Simulation summary

We ran PBEsol on Co4GeSi3 (P21) (under 5 GPa) and found that its average DOS within approximately ±0.4 eV of the Fermi level is 0.374 states/eV per atom.
When Ga4AlN5 (R3m) (+2.25% shear strain between [1-100] and [0001]) is calculated with PBEsol, the m_h* (harmonic average over directions) is 0.449 m0, the strain energy is 1.633 meV atom⁻¹ and the tangential stress is 2.067 GPa.
When Ta2W2MoN5 (P3m1) (+2.4% biaxial strain in the (0001) plane) is calculated with PBEsol (remark: doubtful: the k-mesh, or the interpolation on it, may be too coarse), the average DOS within approximately ±0.2 eV of the Fermi level is 0.413 states/eV per atom.
When WMo3S4Se4 (P3m1) (-3% uniaxial strain along [11-20]) is calculated with PBE+D3(BJ), the unit-cell parameter a is 3.202 Å, the unit cell dimension c is 24.96 Å, the density ρ is 6.990 g cm⁻³, the mean NN distance is 2.441 Å, the distance from molybdenum to the closest atom in its first coordination shell is 2.388 Å and the longest Mo–neighbour distance in the first coordination sphere is 2.532 Å.
We ran rSCAN on YScO3 (P2/m) and found that its calculated energy band gap is 4.0 eV. When YScO3 (amorphous) is measured, the band gap is 6.0 eV (film).
We ran PBEsol on ScTaO4 (Cmc21) and found that its calculated energy band gap is 3.4 eV.
When zinc-blende AlAs (-3% equibiaxial strain in (001)) is calculated with GW (G0W0@PBE), the calculated direct band gap is 2.613 eV. Measurements on unstrained AlAs (F-43m) find a smallest direct gap of 3.1 eV.
We ran PBEsol on Al4SeS3 (Pm) and found that its E_form is -0.8 eV per atom.
When CoNi3Al8 (P4/mmm) is calculated with SevenNet-l3i5 (machine-learned potential) (remark: without LO-TO splitting), the maximum zone-center phonon frequency (no LO-TO splitting) is 333 cm⁻¹.
We ran PBEsol on Pb3Sn3S5Se (Cm) (-4.5% (001) biaxial strain, out-of-plane dimension fixed) and found that its mean in-plane normal stress in the tension-positive convention is -8.071 GPa.
When Hf2ZrTiO8 (Pm) is calculated with PBEsol, the unit-cell parameter a is 5.323 Å, the b lattice parameter is 3.393 Å, the unit cell dimension c is 7.572 Å, the density ρ is 7.829 g cm⁻³, the mean NN distance is 2.020 Å and the lattice parameter β (conventional cell) is 104.5 °.
We ran SevenNet-0 (machine-learned potential) on SrTi2SnO6 (Fm-3m) and found that its E_form is -2.7 eV per atom.
When HfZrTi2Si4 (Pm) is calculated with PW91, the calculated energy band gap is 0.0 eV.
We ran PBEsol on LaY3O6 (Cm) (-0.8% uniaxial strain along [001]) and found that its average volume per atom is 14 Å³/atom.
When GaAlB2N4 (Pmm2) is calculated with HSE06, the calculated energy band gap is 3.8 eV.
We ran GFN1-xTB (tight binding) on SnSiGe2 (Pm) (ordering with Pm symmetry, 56% of pairs unlike) and found that its average volume per atom is 25 Å³/atom.
We ran r2SCAN on CaF2-type NiSi2 and found that its C44 is 88.37 GPa, its Poisson's ratio (Voigt–Reuss–Hill average) is 0.338, its v_L (polycrystal) is 7.024 km s⁻¹, its isotropic aggregate V_S is 3.473 km s⁻¹ and its Debye temperature derived from elastic moduli is 493.5 K.
We ran LDA on W3MoS4Te4 (Pm) (+2% uniaxial strain along [010]) and found that its calculated energy band gap is 0.0 eV.
We ran PBE on selenospinel CuRh2Se4 (remark: doubtful: the average over energy may be far from the value at the Fermi level itself, and can even change the other way) and found that its average DOS within approximately ±0.4 eV of the Fermi level is 0.444 states/eV per atom.
When orthorhombic BaBr2 (Pnma) is calculated with r2SCAN, the low-frequency dielectric constant is 10.
We ran LDA+U on TiSiO4 (F-43m) and found that its calculated direct band gap is 4.510 eV.
When Ge3Sn (P-3m1) (-1.6% biaxial strain in the (0001) plane) is calculated with GFN1-xTB (tight binding), the average volume per atom is 26 Å³/atom.
We ran PET-MAD-S 1.6 (machine-learned potential) on rock-salt ZrN (Fm-3m) (+2% equibiaxial strain in (001)) and found that its min. optical phonon freq. at Γ (imag. as negative) is 423.8 cm⁻¹.
We ran vdW-DF2 on SrCuSb (P63/mmc) (+2% biaxial strain in the (0001) plane) and found that its strain energy is 7.978 meV atom⁻¹ and its mean in-plane normal stress in the tension-positive convention is 2.079 GPa.